First-principles data

crystal	symmetry	system	functional	remark	result
keatite silicon(IV) oxide	-	conduction-band electrons	HSE06 with spin–orbit coupling	-	thermoelectric power (TEP) at 900 K with doping of 1e+18 per cubic centimetre -553 μV/K; thermoelectric power (TEP) at 900 K with doping of 1e+19 per cubic centimetre -356 μV/K; thermoelectric power (TEP) at 900 K with doping of 1e+20 per cubic centimetre -172 μV/K
ordered ZnSe0.25S0.75	R3m, rhombohedral	p-type conduction	HSE06 with spin–orbit coupling	-	thermoelectric power (TEP) at 900 K with doping of 1e+18 per cubic centimetre 592 μV/K; thermoelectric power (TEP) at 900 K with doping of 1e+19 per cubic centimetre 395 μV/K; thermoelectric power (TEP) at 900 K with doping of 1e+20 per cubic centimetre 211 μV/K; thermoelectric power (TEP) at 900 K with doping of 1e+21 per cubic centimetre 85 μV/K
Nb2Co2InSb	I-42d, tetragonal	conduction-band electrons	r2SCAN with spin–orbit coupling	The undoped crystal's own electrons and holes change the coefficient by 10 μV/K or more up to 10¹⁸ per cm³ at 600 K and up to 10¹⁹ at 900 K, and the second set's often at heavier doping and lower temperature too. Those values hang on the gap, and on giving electrons and holes the same relaxation time. HSE06 gives these bands a gap of 0.89 eV	thermoelectric power (TEP) at 900 K with doping of 1e+18 per cubic centimetre -7 μV/K; thermoelectric power (TEP) at 900 K with doping of 1e+19 per cubic centimetre -497 μV/K; thermoelectric power (TEP) at 900 K with doping of 1e+20 per cubic centimetre -389 μV/K; thermoelectric power (TEP) at 900 K with doping of 1e+21 per cubic centimetre -203 μV/K
ZrSnF6	Fm-3m, cubic	p-type conduction	r2SCAN with spin–orbit coupling	-	thermoelectric power (TEP) at 900 K with doping of 1e+18 per cubic centimetre 729 μV/K; thermoelectric power (TEP) at 900 K with doping of 1e+19 per cubic centimetre 531 μV/K; thermoelectric power (TEP) at 900 K with doping of 1e+20 per cubic centimetre 334 μV/K; thermoelectric power (TEP) at 900 K with doping of 1e+21 per cubic centimetre 149 μV/K
Sn2TeS6	P-31m, trigonal	conduction-band electrons	HSE06 with spin–orbit coupling	-	thermoelectric power (TEP) at 900 K with doping of 1e+18 per cubic centimetre -725 μV/K; thermoelectric power (TEP) at 900 K with doping of 1e+19 per cubic centimetre -529 μV/K; thermoelectric power (TEP) at 900 K with doping of 1e+20 per cubic centimetre -332 μV/K; thermoelectric power (TEP) at 900 K with doping of 1e+21 per cubic centimetre -146 μV/K
Hg2CdSe3	Cc, monoclinic	p-type conduction	r2SCAN with spin–orbit coupling	The undoped crystal's own electrons and holes change the coefficient by 10 μV/K or more up to 10¹⁹ per cm³ at 300 K, up to 10²⁰ at 600 K and up to 10²⁰ at 900 K, and the second set's often at heavier doping and lower temperature too. Those values, of which some even have their sign reversed, hang on the gap, and on giving electrons and holes the same relaxation time. r2SCAN can close a real gap	thermoelectric power (TEP) at 900 K with doping of 1e+18 per cubic centimetre -54 μV/K; thermoelectric power (TEP) at 900 K with doping of 1e+19 per cubic centimetre -13 μV/K; thermoelectric power (TEP) at 900 K with doping of 1e+20 per cubic centimetre 207 μV/K; thermoelectric power (TEP) at 900 K with doping of 1e+21 per cubic centimetre 123 μV/K
Cd2GeP4	Pnma, orthorhombic	p-type conduction	r2SCAN with spin–orbit coupling	The undoped crystal's own electrons and holes change the coefficient by 10 μV/K or more up to 10¹⁸ per cm³ at 900 K, and the second set's often at heavier doping and lower temperature too. Those values hang on the gap, and on giving electrons and holes the same relaxation time. r2SCAN usually makes a gap too narrow. HSE06 gives these bands a gap of 1.26 eV	thermoelectric power (TEP) at 900 K with doping of 1e+18 per cubic centimetre 343 μV/K; thermoelectric power (TEP) at 900 K with doping of 1e+19 per cubic centimetre 447 μV/K; thermoelectric power (TEP) at 900 K with doping of 1e+20 per cubic centimetre 260 μV/K; thermoelectric power (TEP) at 900 K with doping of 1e+21 per cubic centimetre 101 μV/K
RhPS4	P-1, triclinic	p-type conduction	r2SCAN with spin–orbit coupling	The undoped crystal's own electrons and holes change the coefficient by 10 μV/K or more up to 10¹⁸ per cm³ at 900 K, and the second set's often at heavier doping and lower temperature too. Those values hang on the gap, and on giving electrons and holes the same relaxation time. r2SCAN usually makes a gap too narrow. HSE06 gives these bands a gap of 2.11 eV	thermoelectric power (TEP) at 900 K with doping of 1e+18 per cubic centimetre 739 μV/K; thermoelectric power (TEP) at 900 K with doping of 1e+19 per cubic centimetre 589 μV/K; thermoelectric power (TEP) at 900 K with doping of 1e+20 per cubic centimetre 391 μV/K; thermoelectric power (TEP) at 900 K with doping of 1e+21 per cubic centimetre 193 μV/K
Bi3ScO6	R-3	holes	HSE06 with spin–orbit coupling	-	thermoelectric power (TEP) at 900 K with doping of 1e+18 per cubic centimetre 770 μV/K; thermoelectric power (TEP) at 900 K with doping of 1e+19 per cubic centimetre 571 μV/K; thermoelectric power (TEP) at 900 K with doping of 1e+20 per cubic centimetre 373 μV/K; thermoelectric power (TEP) at 900 K with doping of 1e+21 per cubic centimetre 177 μV/K
BaY2ZnO5	Pnma	holes	r2SCAN with spin–orbit coupling	-	thermoelectric power (TEP) at 900 K with doping of 1e+18 per cubic centimetre 714 μV/K; thermoelectric power (TEP) at 900 K with doping of 1e+19 per cubic centimetre 516 μV/K; thermoelectric power (TEP) at 900 K with doping of 1e+20 per cubic centimetre 319 μV/K; thermoelectric power (TEP) at 900 K with doping of 1e+21 per cubic centimetre 130 μV/K
cubic barium yttrium tantalate	-	p-type conduction	HSE06 with spin–orbit coupling	-	thermoelectric power (TEP) at 900 K with doping of 1e+18 per cubic centimetre 850 μV/K; thermoelectric power (TEP) at 900 K with doping of 1e+19 per cubic centimetre 651 μV/K; thermoelectric power (TEP) at 900 K with doping of 1e+20 per cubic centimetre 453 μV/K; thermoelectric power (TEP) at 900 K with doping of 1e+21 per cubic centimetre 255 μV/K
RbAuO2	Cmcm, orthorhombic	p-type conduction	r2SCAN with spin–orbit coupling	-	thermoelectric power (TEP) at 900 K with doping of 1e+18 per cubic centimetre 839 μV/K; thermoelectric power (TEP) at 900 K with doping of 1e+19 per cubic centimetre 641 μV/K; thermoelectric power (TEP) at 900 K with doping of 1e+20 per cubic centimetre 442 μV/K; thermoelectric power (TEP) at 900 K with doping of 1e+21 per cubic centimetre 245 μV/K